DFT results

C18H4I4N4S4 [P-1] by r²SCAN+D4+SOC (remark: doubtful: it includes the strain energy of another functional's geometry) → formation energy 0.13 eV per atom